formula	symmetry	system	functional	remark	result
Ni-substituted m-phase ZrO2 (P21/c) with a Ni cation fraction of 3.12% and a compensating O-vacancy fraction of 1.56%	-	zero pressure, one Zr31NiO63 SQS	r2SCAN	not checked against measurements	mean optical dielectric constant 4.82
bare Co(0001)	-	surface Co atom (bonded to 9 Co, and to I of the adsorbate; level with the adsorbate-free surface's top heavy atom; one of 6 alike) beside reacted SiH2I2 (split into SiH (on Co), H (on Co) and 2 × I (on Co)), coverage 1.19 per nm²	r²SCAN on r²SCAN+rVV10 geometries	other products may be lower	Bader charge on Co in the ground state 0.04 e; final-state partial charge on Co from Bader analysis, including the charge of the core hole -0.06 e; ground-state local spin moment of Co 1.81 μB; μ_spin(Co) with the core hole 0.50 μB; range of initial-state Co 2p3/2 core-level shifts among like atoms (max − min) 0.09 eV
Si adatom on RuSi(111) (CsCl prototype, Si-terminated)	-	without reconstruction, thermodynamically most stable termination	r2SCAN	this method missed its lab check on pure metals' adatoms; this ideal face wouldn't be stable in equilibrium	migration activation energy 0.90 eV
gas-phase dissociative electron attachment e⁻ + SiCl3(OtBu) → SiCl3 + OtBu⁻	-	-	r²SCAN-D4//ωB97X-D3(BJ)	not checked against measurements	thermodynamic threshold energy at 0 K 3.04 eV
Ru(0001) with an adatom	-	reaction Ru* + 2 HCl(g) + 2 PMe3(g) → RuCl2(PMe3)2(g) + H2(g) at the added Ru atom (originally bonded to 3 Ru), A = 1.57 nm² per surface cell	r²SCAN+rVV10	not checked against measurements	energy of the overall reaction per atom removed -3.26 eV
Hf0.5Zr0.5O2 (polar orthorhombic Pca2₁) doped with Pb on 6.25% of the cation sublattice and charge-balanced by vacancies on 3.12% of O sites	-	zero pressure, one Hf15Zr15Pb2O62 SQS	HSE06	not checked against measurements	calculated energy gap (counting any defect levels) 4.03 eV
wurtzite GaN	P63mc	Hg on Ga's site	DD-RSH-CAM	-	nearest-neighbour Hg–N distance, charge state +1 2.11 Å; displacement of Hg from the lattice site in charge state +1 0.13 Å; nearest-neighbour Hg–N distance, charge state 0 2.17 Å; displacement of Hg from the lattice site in charge state 0 0.11 Å; nearest-neighbour Hg–N distance, charge state -1 2.19 Å; displacement of Hg from the lattice site in charge state -1 0.06 Å
gas-phase dissociation MgCp(SMe) → MgCp + SMe	-	-	ωB97M-V//ωB97X-D3(BJ)	not checked against measurements	ΔE_diss(0 K) 3.34 eV
amorphous HfO2 with 6.7 OH per nm²	-	reaction Hf(NEtMe)4 → HfC12H32N4(H)* (in which the surface's O-H bond parts, with what it took from the surface in brackets; Hf(NEtMe)4 = tetrakis(ethylmethylamido)hafnium) at a full inhibitor layer of aniline (bound by aniline + OH* → C6H6N* + H2O; 4.2 per nm²), less one molecule per cell,, 1.19 nm² cell, gas at 10 Pa	transition-state theory on HSE06-D3(BJ)//r²SCAN+rVV10	not checked against measurements; crowded by its periodic images; one patch of a glass that a learned potential made; the product can fall back, so it assumes a further step that takes 1 s; with estimated vibrations	log10 of the net turnover frequency in s⁻¹ at 150 °C, neglecting competing reactions -6.6; log10 of the net turnover frequency in s⁻¹ at 250 °C, neglecting competing reactions -9.2; log10 of the net turnover frequency in s⁻¹ at 350 °C, neglecting competing reactions -11.0
formation of HCO* and OH* from HCOOH* on rhodium (111) precovered with CO at an areal density of 9.9 × 10¹⁴ cm⁻²	-	lateral cell area: 1.01 nm²	rev-vdW-DF2	the barrier may be too high, as the path starts above the reactants' lowest state	d(C–O) at the transition state for the bond being cleaved 2.16 Å; imaginary frequency of the transition state (magnitude, rigid slab) 143 cm-1; net Bader charge on the adsorbate in the activated complex -0.41 e; zero-point energy correction to the forward activation energy -0.09 eV
wurtzite AlN with Lu on 8.33% of the cation sites	-	(0001) film at 0% biaxial strain, one quasi-random Al44Lu4N48 cell, single domain	LDA	the same calculation in r2SCAN+rVV10 missed its lab check	effective thin-film piezoelectric coefficient d33,f (substrate-clamped, along the surface normal) 5.84 pm/V
gaseous AlH(NH3)	-	name: amminehydridoaluminium	binary-encounter-Bethe (BEB) theory on Hartree-Fock orbitals with an ωB97M-V threshold	not checked against measurements	total electron impact ionisation cross-section at 50 eV 8.20 Å²; total electron impact ionisation cross-section at 70 eV 7.91 Å²; total electron impact ionisation cross-section at 100 eV 7.17 Å²; total electron impact ionisation cross-section at 200 eV 5.20 Å²; total electron impact ionisation cross-section at 500 eV 2.87 Å²; total electron impact ionisation cross-section at 1000 eV 1.70 Å²